First-principles data

When AuPd₆Tc in C2/m, no. 12 is calculated with GGA-PBEsol, the formation energy per atom is -0.01 eV/atom. When a (112)-oriented surface of Ga₂MgNi in Cmcm, no. 63 (treated as non-magnetic) is calculated with r2SCAN+rVV10, the workfunction is 4.29 eV. We ran r2SCAN+U+rVV10 on CuReO4 in Cmcm and found that its volume is 13.4 Å^3/atom. When YGaTe in P-3m1 is calculated with r²SCAN, the volume is 29.6 Å^3/atom. We ran r²SCAN on NbO₄Sb in Cc, no. 9 and found that its formation energy per atom is -2.30 eV/atom. We ran r2SCAN+rVV10 on C₁₃Co₄GeO₁₃ in P1̄, no. 2 and found that its shear modulus G is 6 GPa and its elastic modulus is 15 GPa. We ran r2SCAN+rVV10 on a (211)-oriented surface of Al₂Ru₄SnZn in P4/mmm, no. 123 and found that its workfunction is 4.40 eV. When LaBi7Se12 in P21/m is calculated with r2SCAN+rVV10, the bulk elastic modulus is 36 GPa. When Na₄O₇V₂ in P2₁2₁2₁, no. 19 is calculated with HSE, the calculated minimum direct band gap is 5.32 eV. We ran r2SCAN+U with independent particles and HSE06's gap, where absorption reaches 1 per μm on Ni19FeO20 in C2/c (gap: HSE06, wavelength: 589, thickness: 500) (remark: 1.46 eV above the gap) and found that its threshold energy hν for an absorption coefficient of 1 per micron is 4.23 eV. We ran a learned potential, on a structure that the potential relaxed and DFT didn't on BeF₃₂Sr₃Y₈ in Pm, no. 6 and found that its volume after relaxation with a machine-learning interatomic potential instead of DFT is 13.28 Å^3/atom, its MLIP formation energy (MLIP-relaxed structure, no DFT relaxation) is -4.332 eV/atom and its MLP-predicted formation energy with respect to competing phases for a structure relaxed by the MLP only, without DFT is 64 meV per atom. We ran r2SCAN+rVV10 on Ba₂GePdSi₂ in P2₁, no. 4 and found that its formation energy per atom is -0.64 eV/atom. When Dy₄HgS₂ in Cmcm, no. 63 is calculated with r²SCAN, the formation energy per atom is -1.53 eV/atom. When N₈O₂₄PaRuSr₁₆Ta₆ in P1, no. 1 is calculated with r²SCAN, the D_calc is 6.56 g/cm³, the signed distance to the hull of all other phases (positive above) is 94 meV per atom and the atomisation energy per atom is 6.15 eV/atom. We ran r2SCAN+rVV10 on BaBiInS₄ in Pnma, no. 62 and found that its bulk elastic modulus is 65 GPa. When GeO₆Ta₂ in C2/c, no. 15 (temperature: 1200, phases: crystal) is calculated with r2SCAN+rVV10, the AIMD crystal volume at 1200 K is 12.93 Å^3/atom. When N₇Ti₆ in Cm, no. 8 is calculated with r²SCAN, the shear modulus G is 170 GPa and the elastic modulus is 417 GPa. When GeO₅Tm₂ in Pnma, no. 62 is calculated with r²SCAN, the formation energy per atom is -3.25 eV/atom. We ran HSE06 (on a learned potential's structures, which DFT didn't relax again where its forces were small, with any size correction from that potential's own relaxations, and in HSE06's lattice) on Ba3ScNb3O12 in R-3m (ion: Cu, by: interstitial, directions: 1) and found that its HSE06 diffusion barrier for interstitial copper along the most favourable path is 3.76 eV. When Au₂O₄Sr in P4₂/mmc, no. 131 is calculated with r2SCAN+rVV10, the formation energy per atom is -1.15 eV/atom. We ran r2SCAN+rVV10 on Bi₃C₇Cs in P6̄, no. 174 and found that its formation energy per atom is -0.05 eV/atom. We ran r²SCAN on AlLaP₂ in Pnma, no. 62 and found that its total magnetic moment per atom is 0.00 Bohr magnetons per atom. We ran the study of adsorption in BEEF-vdW (on RPBE's structures) on a (011̄2)-oriented surface of C₃TaTi₂ in P3̄m1, no. 164 (slab: large) and found that its BEEF-vdW ensemble spread of the H* binding energy is 0.10 eV. When La2CuN2 in I4/mmm is calculated with r²SCAN, the formation energy per atom is -1.17 eV/atom. We ran r2SCAN+rVV10 on a (001)-oriented surface of Bi₅N₄O₂₀Sb in P2, no. 3 and found that its depth of the valence band maximum below the vacuum level in semilocal DFT is 8.01 eV and its electron affinity (semilocal DFT) is 5.59 eV. We ran r²SCAN on Mn2Ga3 in P4/m and found that its volume is 14.4 Å^3/atom. When La4Ga3 in I-43d is calculated with r²SCAN, the shear modulus G is 12 GPa and the elastic modulus is 33 GPa. We ran r²SCAN on AlHf₂Ni₂Sb in I4̄2d, no. 122 and found that its bulk elastic modulus is 139 GPa. When CuInS₄Sn thiospinel in Imma, no. 74 is calculated with r²SCAN, the bulk elastic modulus is 79 GPa. When B3AsP2 in Cc is calculated with r²SCAN, the volume is 12.3 Å^3/atom. We ran r2SCAN+rVV10 on the (211) surface of Ca2TiO4 in I4/mmm and found that its γ_surf is 1.28 J m⁻². We ran r²SCAN on Lu₂Si₄Ta₂Ti in P4₁, no. 76 and found that its calculated bandgap is 0.00 eV.